Simulation summary

According to SevenNet-l3i5+D3(BJ) (machine-learned potential), a neutral sulfur vacancy defect (site 1 of 3) in ZnCdSSe (space group #25) (24-atom supercell, referenced to the pure elements) has a formation energy E<sub>f</sub> of 3.1 eV. At the hybrid DFT (HSE06) level, bismuth substituting for lead in PbK<sub>2</sub>O<sub>3</sub> (space group #36) (site fraction 1/6) shows an a of 10.71 Å, a lattice parameter b of 7.010 Å, a c of 6.027 Å, an avg. dopant–NN distance (5 neighbors) of 2.186 Å and a change in cell volume per atom of 0.854 %. According to hybrid DFT (HSE06), the (11-20) surface of Mg2Cd2S3Te (space group R3m) (8.4 Å film) has an electron affinity χ of 3.6 eV. At the rVV10 level, antimony substituting for sulfur in 2H-TaS<sub>2</sub> (site fraction 1/16) shows a substitution energy E<sub>sub</sub> of 2.5 eV. According to hybrid DFT (HSE06), SnAuSb (space group #216) (remark: doubtful) has a DOS within ~0.4 eV of E<sub>F</sub> of 0.419 states/eV per atom. According to SCAN+rVV10, the (110) surface of Ag2Cu3Al (space group P2/m) (9.4 Å film) has a work function Φ of 4.6 eV. According to OFR2, a neutral palladium vacancy defect in GaPdMg (space group #187) (36-atom simulation cell) has a DOS within ~0.4 eV of E<sub>F</sub> of 0.340 states/eV per atom. According to hybrid DFT (HSE06), Ta4Co5Sb5 (space group I-4) has a computed largest eigenvalue gap in the neighborhood of the Fermi level of 1.524 eV and a computed energy separation between the highest filled and lowest empty states of 1.524 eV. At the hybrid DFT (HSE06) level, a neutral strontium vacancy defect in ZrSrN<sub>2</sub> (space group #166) (52-atom supercell, referenced to the pure elements) (remark: doubtful: it includes the strain energy of another functional's geometry) shows a formation energy E<sub>f</sub> of 5.0 eV. According to rev-vdW-DF2, InSb<sub>3</sub>Se<sub>2</sub>Te<sub>4</sub> (space group #6) has an enthalpy of formation of -0.2 eV per atom. According to HSE12, palladium substituting for copper in delafossite CuLaO<sub>2</sub> (site fraction 1/8) has a total spin moment per cell of 1 μB and a maximum local spin moment of 0.715 μB. At the DFT-PBEsol level, Ag2CdGeSe3Te (space group Cm) shows an enthalpy of formation of -0.2 eV per atom. According to r2SCAN+D3(BJ), a neutral oxygen self-interstitial in LiOH (space group #129) (48-atom simulation cell) has a maximum atomic displacement in the host lattice of 0.877 Å. At the DFT (LDA) level, Ni<sub>4</sub>TiP<sub>2</sub> (space group #136) (remark: doubtful: it includes the strain energy of another functional's geometry) shows an enthalpy of formation of -0.8 eV per atom. According to DFT (r2SCAN), carbon substituting for nitrogen (site 2 of 4) in SnSi<sub>2</sub>N<sub>4</sub> (space group #9) (site fraction 1/16) has a total spin moment per cell of 0.999 μB and a maximum local spin moment of 0.399 μB. According to vdW-DF, Ag<sub>3</sub>Sr<sub>2</sub>BaO<sub>6</sub> (space group #12) has a computed band gap of 0.0 eV. At the DFT (r2SCAN) level, a neutral niobium vacancy defect (next to 3 Nb and 5 W) in W<sub>5</sub>Nb<sub>11</sub> (space group #221) (32-site supercell, μ_W at the W-rich limit) shows a formation energy E<sub>f</sub> of 3.9 eV. According to rev-vdW-DF2, a neutral selenium vacancy defect (site 1 of 5) in Ti<sub>4</sub>HfSe<sub>5</sub>Te<sub>5</sub> (space group #156) (45-atom supercell, referenced to the pure elements) has a formation energy E<sub>f</sub> of 2.7 eV. At the rev-vdW-DF2 level, sulfur substituting for phosphorus (next to 3 Nb and 3 Ti) in Nb<sub>3</sub>TiC<sub>2</sub>P<sub>2</sub> (space group #156) (site fraction 1/8) shows a DOS within ~0.4 eV of E<sub>F</sub> of 0.313 states/eV per atom. According to DFT (r2SCAN), Rh<sub>7</sub>Nb<sub>3</sub> (space group #12) has a DOS within ~0.2 eV of E<sub>F</sub> of 0.684 states/eV per atom. According to r2SCAN+SOC, the (100) face of W<sub>3</sub>Ta<sub>4</sub>Ti<sub>4</sub> (space group #12) (14.4 Å thin film) has a work function Φ of 3.4 eV. At the DFT-PBEsol level, Pt substituting for Rh in Zr4RhCu3 (space group R-3m) (1 in 4) shows a DOS within ~0.4 eV of E<sub>F</sub> of 0.877 states/eV per atom. According to hybrid DFT (HSE06), nickel substituting for indium in rock-salt InAs (space group #225) (site fraction 1/16) has a DOS within ~0.4 eV of E<sub>F</sub> of 0.428 states/eV per atom. According to PET-MAD-S 1.6 (machine-learned potential), Hg<sub>8</sub>S<sub>6</sub>TeSe (space group #8) has a B<sub>0</sub> of 50 GPa.